Computed values

r2SCAN+U run on Cs2MnCl6 (space group Fm-3m) finished: volume = 30 Å³ per atom